First-principles data

[r2SCAN meta-GGA] amorphous In-Ga-Zn-O (In:Ga:Zn = 2:2:1), O atom (bonded to 2 In and 1 Ga; 3.88 Å from the defect) at interstitial H (charge -1; as a hydroxyl; nearest metals Ga at 2.5 Å, In at 2.7 Å, Ga at 3.2 Å, In at 3.2 Å and Ga at 3.5 Å) (remark: such values missed their lab check; a learned potential made the glass; it may ionize in a larger cell; metals trap two of the electrons, and in HSE06 such forms are almost never as stable as charge +1; includes a lasting rearrangement of the glass; the sign means little, as η is near 1): ¹⁷O C_Q = -5.19 MHz, ηQ = 0.91
[HISS + one-dimensional multiphonon theory with HSE06 coupling] α-quartz SiO2 [P3_221, no. 154], P dopant on an O site, total magnetic moment 1 μB for q = 0 and 0 μB for q = -1 (remark: depends on where the coupling is taken; such values missed their lab check badly, and real capture can be far faster): σn (direct multiphonon, 300 K, q = 0) = 1.8e-23 cm²
[r2SCAN meta-GGA] bcc Ta(110) / Al-terminated θ-CuAl2(110) junction, listed bottom to top, common cell with 10:4 surface unit cells, peak strain 1.4%, successive crystals' close-packed directions rotated 3° (remark: this method missed its lab check; an idealized interface; a lower structure may exist): Ta/CuAl2 work of adhesion, Ta lower and CuAl2 upper = 3.17 J m-2
[BEEF-vdW on rev-vdW-DF2 geometries] hydroxyl-terminated α-Al2O3(0001) (bridging OH, 15.3 nm⁻²), ordered monolayer of the silanetriol C2H8O3Si (O-H* + R-Si(OH)3 → O-Si(OH)2R* + H2O, R = ethyl) (remark: not checked against measurements; the silanes aren't cross-linked; a small difference, which magnifies errors): ΔE_rxn per additional molecule for a coverage change from 3.41 to 5.11 nm⁻² (exothermic if negative) = 1.9 eV
[r2SCAN+rVV10] wurtzite Al0.75Sc0.25N doped with 2.08% In on the cation sites, 0 GPa, Al35Sc12InN48 quasirandom supercell, single configuration: longitudinal acoustic velocity along c (open circuit) = 9.25 km/s
[PBE0-D3(BJ)/SMD//B3LYP-D4] aqueous cleavage of the Zn-O bond of Zn(OH)(H2O)2-OZn(OH)(H2O)2 (a cluster model of an oxide of In, Ga, Zn or Sn, such as IGZO or ITO) by F⁻, 3 additional explicit waters, etchant concentration 1 mol/L, via initial coordination of the entering group to the metal (remark: this method missed its lab check; the change with temperature is unreliable; the metal has fewer neighbors than in many solids, so may react far more easily than its film; the metal may hold too few waters; ωB97M-V's barriers on metals are below measured ones; forms with a further bridge, which can be much lower, were left out): decadic logarithm of the Eyring–Polanyi rate per bond in s⁻¹ at 80 °C with etchant at 1 mol dm⁻³ = 7.5
[RPBE on r2SCAN geometries] Si(100)-(2×1):H surface (one H per dimer atom) after substitution of Br for H at 5.1 sites/nm², recoil ejection of Br from the surface, primary knock-on atom Br in the topmost position, 1 Br–Si bond to the slab, directed along the normal toward vacuum, 1.18 nm² cell, 0 K (remark: the same calculation in r2SCAN missed its lab check on differences between elements' cohesive energies): energy to remove a neutral Br atom to infinity without relaxation = 3.19 eV
[RPBE on rescaled r2SCAN geometries] Cu [Fm-3m], W-H pair (W on Cu's site and interstitial H), 108-site supercell, 1.81 Å apart, sharing 3 host neighbours, H beside 3 Cu (remark: not checked against measurements; may not be converged with the k-mesh): binding energy (positive for attraction) = 0.070 eV
[CCSD(T)//ωB97X-D3(BJ)] dissociative (e,2e) reaction of gas-phase MnF2 leading to neutral MnF and the F⁺ ion (remark: not checked against measurements): thermochemical threshold at 0 K = 22.92 eV
[r2SCAN + a Boltzmann size-effect model] Ta3AlC2 MAX phase, orientation-averaged, single crystal, diffuse surface scattering (p = 0) (remark: not checked against measurements; its bulk resistivity comes from a calculation that missed its lab check): 295 K resistivity of a square nanowire, 5 nm × 5 nm cross-section = 182 μΩ cm, 295 K resistivity of a square nanowire, 10 nm × 10 nm cross-section = 106 μΩ cm, 295 K resistivity of a square nanowire, 20 nm × 20 nm cross-section = 66.5 μΩ cm, 295 K resistivity of a square nanowire, 50 nm × 50 nm cross-section = 42.4 μΩ cm
[optB88-vdW//r2SCAN+rVV10] bare TiN(100), reaction [C2H3O2]* + Ru(dmbd)(CO)3 → [C2H3O2]Ru(dmbd)(CO)2* + CO (Ru(dmbd)(CO)3 = tricarbonyl(2,3-dimethylbutadiene)ruthenium) at a full inhibitor layer of acetic acid (bound by AcOH → C2H3O2* + ½ H2; 5.6 per nm²), 1.78 nm² cell (remark: not checked against measurements; from a constrained structure, not a true saddle): apparent barrier (transition state vs. separated reactants) = 3.69 eV
[r2SCAN+rVV10 + harmonic transition-state theory on rescaled rev-vdW-DF2 geometries and vibrations] N out-diffusion at the Ni/Si-terminated NiSi(111) surface, axes b < a < c, the most weakly bound atom of an adsorbed layer of 10.4 N atoms/nm² (8 per cell), with the others left on the surface, from its most stable site 2.15 to 4.3 Å deep to that up to 2.15 Å deep (remark: not checked against measurements; a whole plane shifted sideways, so it may depend on the slab's size): rate constant at 200 °C expressed as log₁₀(k/s⁻¹) = 3.9, rate constant at 300 °C expressed as log₁₀(k/s⁻¹) = 5.5, rate constant at 400 °C expressed as log₁₀(k/s⁻¹) = 6.6
[ωB97M-V//ωB97X-D3(BJ)] removal of one neutral fluorine atom from gaseous NbF3Cl2⁻ to leave NbF2Cl2⁻ (remark: not checked against measurements; a ground state's spin is unsure): fragmentation energy at 0 K = 5.68 eV
[r2SCAN meta-GGA] orthorhombic TiSi2 [Fddd, no. 70], structure type C54, axis convention c > a > b, tensile axis [100], other σij = 0: energy relative to the unstrained structure at 1% tensile strain = 1.4 meV atom⁻¹, energy relative to the unstrained structure at 2.5% tensile strain = 8.3 meV atom⁻¹, energy relative to the unstrained structure at 5% tensile strain = 30.9 meV atom⁻¹, energy relative to the unstrained structure at 7.5% tensile strain = 64.1 meV atom⁻¹, energy relative to the unstrained structure at 8.8% tensile strain = 83.8 meV atom⁻¹, energy relative to the unstrained structure at 10% tensile strain = 105.1 meV atom⁻¹
[HSE06 (partly with r2SCAN force constants) + T-matrix and Boltzmann transport] AlN, K dopant on an Al site, defect charge -2, concentration 1e20 cm⁻³, carrier-phonon scattering not included (remark: the same calculation in r2SCAN missed its lab check on dopants that give free carriers; the defect's scattering is probably a little low): κ_lat perpendicular to c at 300 K = 123 W/mK, lattice contribution to the thermal conductivity in the c direction at 300 K = 123 W/mK
[HSE06 hybrid DFT] Ca-Nb co-doped m-Hf0.5Zr0.5O2 (P21/c), 6.25 cat% Ca and 12.5 cat% Nb, 0 GPa, Hf13Zr13Nb4Ca2O64 quasirandom supercell, single configuration (remark: not checked against measurements): computed Eg (counting any defect levels) = 4.62 eV